Simulation summary

According to scalar-relativistic LDA, a neutral Cl atom interacting with a neutral Nb atom in vacuum (b = 0 trajectory on the lowest electronic state found, as a function of relative translational energy) (remark: not checked against measurements) has a distance of closest approach r0 at E = 1000 eV of 0.542 Å and a distance of closest approach r0 at E = 3000 eV of 0.371 Å.
At the ωB97M-V/C-PCM//B3LYP-D4 level, the wet-etch step in which H2SO4 in water breaks the Ga-As bond of the GaAs cluster model Ga(OH)2(H2O)-AsH2 (microsolvated by 3 additional H2O, c(preassociated etchant) = 1 mol/L, entering ligand first adds to the metal center) (remark: this method missed its lab check; includes the metal's uptake of water; the metal may hold too few waters) shows a ΔG of the product complex vs. separated reactants (25 °C) of -43.1 kJ/mol.
According to r²SCAN+rVV10, an F atom (in F5W; bonded to W; 1.3 Å above the adsorbate-free surface's top heavy atom) of reacted WF6 (split into F5W (on O and Zr) and F (on Zr)) on bare monoclinic-phase ZrO2 (-111) substrate (surface coverage 0.75 nm⁻²) (remark: other products may be lower) has an interatomic distance between bonded F and W atoms of 1.86 Å.
At the r²SCAN + Landauer transport level, W-decorated Σ5 (310)[001] symmetric tilt GB in face-centred cubic Rh (on Rh sites, solute coverage 1.09 atoms/nm²) (remark: this method missed its lab check on pure metals' clean boundaries; may not be converged) shows a solute contribution to the specific grain boundary resistance of 0.030 fΩ m², a resistance-area product of 0.555 fΩ m², a R̄ of 56.7 % and an area-normalized Landauer conductance of 1.023 ×10¹⁵ S/m².